DFT results

rhombohedral Al2La2Se (space group R-3m) was studied in r²SCAN+rVV10, where its elastic constant (C11) equals 142 GPa, its elastic constant (C12) equals 36.7 GPa, its elastic constant (C13) equals 41.9 GPa, its elastic constant (C33) equals 90.5 GPa, its elastic constant (C44) equals 53.9 GPa and its elastic constant (C14) equals -16.8 GPa. monoclinic PS2Sc6Se3 (space group C2/m) was studied in DFT-r2SCAN, where its states at the Fermi level equals 0.44 per eV per atom. Within DFT-r2SCAN, LaIrGe (space group Pnma) is found to have a mean Bader charge (La) of 1.46 e, a mean Bader charge (Ir) of -1.32 e and a mean Bader charge (Ge) of -0.14 e. tetragonal Au3Sn4Sr2Zn (space group P-4m2) was studied in DFT-r2SCAN, where its mean Bader charge (Sr) equals 1.44 e, its mean Bader charge (Au) equals -1.10 e, its mean Bader charge (Zn) equals 0.03 e and its mean Bader charge (Sn) equals 0.10 e. Within r²SCAN+rVV10, CaSn2Sb2 (space group R-3m) is found to have an interband ε2 (0.5 eV) of 6.2, an interband ε2 (0.75 eV) of 12, an interband ε2 (1 eV) of 14, an interband ε2 (1.25 eV) of 14, an interband ε2 (1.5 eV) of 18 and an interband ε2 (2 eV) of 25. orthorhombic BPd2Pt (space group Imm2) was studied in DFT-r2SCAN, where its permittivity at 633 nm (ε1) equals -7.9 and its permittivity at 633 nm (ε2) equals 18. ScP3O9 (space group Cc) was studied in DFT-r2SCAN, where its electron effective mass equals 7.90 m_e. Within r²SCAN+rVV10, monoclinic C14H12Cl2N2 (space group P21/c) is found to have a volume of 10.0 Å³/atom. orthorhombic Ba2PPt8 (space group Amm2) was studied in DFT-r2SCAN, where its plasma frequency equals 3.14 eV, its rms Fermi velocity equals 4.44 ×10⁵ m/s, its resistivity times mean free path equals 23.2 ×10⁻¹⁶ Ω m², its lowest plasma frequency equals 2.32 eV, its highest plasma frequency equals 4.07 eV and its resistivity times mean free path along best axis equals 14.2 ×10⁻¹⁶ Ω m². Within r²SCAN+rVV10, CaSnBi2 (space group P4/mmm) is found to have a nearest neighbours (Bi–Bi) of 3.22 Å and a nearest neighbours (Ca–Sn) of 3.28 Å. NbNiCuAl (space group F-43m) was studied in DFT-r2SCAN, where its nearest neighbours (Nb–Cu) equals 2.60 Å, its nearest neighbours (Nb–Ni) equals 2.60 Å and its nearest neighbours (Ni–Al) equals 2.60 Å. CdTiSiO5 (space group C2/c) was studied in DFT-r2SCAN, where its electron effective mass equals 0.99 m_e. Within r²SCAN+U, cubic Ba6NpO8 (space group Fm-3m) is found to have a formation energy of -3.02 eV/atom. Within r²SCAN+rVV10, triclinic H6ILiSi (space group P1) is found to have a hole mass (at 8° from [01−1]) of 5.3 m_e, a hole mass (at 24° from b) of 15 m_e and a hole mass (at 10° from the normal to the bc plane) of 21 m_e. Within r²SCAN+U, monoclinic Cl5CsLiU (space group C2/c) is found to have a magnetic moment of 0.38 μB/atom. Within DFT-r2SCAN, Y2Ru2In (space group Immm) is found to have a colour CIELAB (L*) of 78, a colour CIELAB (a*) of 0.00, a colour CIELAB (b*) of 1 and a colour CIELAB (C*) of 1. Within DFT-r2SCAN, hexagonal C2SeTeY4 (space group P-6m2) is found to have a shear modulus of 65.0 GPa, a Young's modulus of 159 GPa, a Poisson ratio of 0.23, a density of 5.69 g/cm³, a hydrostatic bulk modulus of 97.0 GPa and a universal anisotropy index of 0.03. Within DFT-r2SCAN, BaGe(BO3)2 (space group R-3) is found to have a shear modulus of 53.1 GPa, a Young's modulus of 139 GPa, a Poisson ratio of 0.31, a density of 4.63 g/cm³, a hydrostatic bulk modulus of 111 GPa and a universal anisotropy index of 2.9. tetragonal Cu4PtSc5 (space group P4/mmm) was studied in DFT-r2SCAN, where its absorption of a small sphere in water (400 to 700 nm) equals 28 μm²/μm³ and its absorption of a small sphere in water (700 to 1350 nm) equals 7.8 μm²/μm³. cubic AlAuCuSc (space group F-43m) was studied in DFT-r2SCAN, where its plasma frequency equals 5.16 eV, its rms Fermi velocity equals 6.72 ×10⁵ m/s and its resistivity times mean free path equals 12.9 ×10⁻¹⁶ Ω m². Within DFT-r2SCAN, orthorhombic Ag4Ba3Zn4 (space group Immm) is found to have a mean Bader charge (Ba) of 1.24 e, a mean Bader charge (Ag) of -0.66 e and a mean Bader charge (Zn) of -0.26 e. cubic H8MgNa6 (space group Fm-3m) was studied in DFT-r2SCAN, where its distance to the next valence band equals 0.24 eV. orthorhombic As2Ba3NSr (space group Immm) was studied in r²SCAN+rVV10, where its electrons per atom (filled shells, Ba 5p) equals 5.9, its band centre from the Fermi level (filled shells, Ba 5p) equals -12.83 eV, its electrons per atom (filled shells, As 4s) equals 1.8, its band centre from the Fermi level (filled shells, As 4s) equals -8.73 eV, its electrons per atom (filled shells, As 4p) equals 4.8 and its band centre from the Fermi level (filled shells, As 4p) equals -0.68 eV. Within DFT-r2SCAN, monoclinic CaF5Zn (space group C2/c) is found to have a resistivity times mean free path along worst axis of 115 ×10⁻¹⁶ Ω m² and a spin polarisation of current of -100 %.